r2SCAN gives Y$_{3}$BiO$_{7}$ (space group #2) (for T = 600 K) a frequency below which heat is carried (50%) of 50 cm-1 and a frequency below which heat is carried (90%) of 217 cm-1. r²SCAN and HSE06 gives Sr$_{4}$BiO$_{7}$ (space group #4) an elastic constant (C44) of 39.5 GPa, an elastic constant (C55) of 53.3 GPa, an elastic constant (C66) of 38.9 GPa, an elastic constant (C15) of -21.3 GPa, an elastic constant (C25) of -0.2 GPa and an elastic constant (C35) of -1.1 GPa.